Simulation summary

| crystal | symmetry | functional | result | experimental value |
|---|---|---|---|---|
| Cs$_{2}$NiAs$_{2}$ | P4/mmm, no. 123 | DFT-r2SCAN | mass density 4.40 g/cc; energy above the convex hull of competing phases 119 meV per atom; E$_{coh}$ 2.78 eV atom⁻¹; density of states at the Fermi level 0.01 per eV per atom | - |
| GdAlSi$_{2}$ | P$\bar{3}$m1, no. 164 | DFT-r2SCAN | mass density 5.02 g/cc; energy above the convex hull of competing phases 7 meV per atom; E$_{coh}$ 4.73 eV atom⁻¹; density of states at the Fermi level 0.23 per eV per atom | - |
| Co$_{2}$CrSi | I4/mmm, no. 139 | DFT-PBE | mass density 7.45 g/cc; E$_{coh}$ 4.99 eV atom⁻¹; density of states at the Fermi level 0.45 per eV per atom | - |
| NiB | P6$_{3}$/mmc, no. 194 | DFT-r2SCAN | mass density 6.87 g/cc; energy above the convex hull of competing phases 149 meV per atom; E$_{coh}$ 5.52 eV atom⁻¹; density of states at the Fermi level 0.45 per eV per atom | NiB (CrB type, Cmcm): density = 7.13 g/cm³ |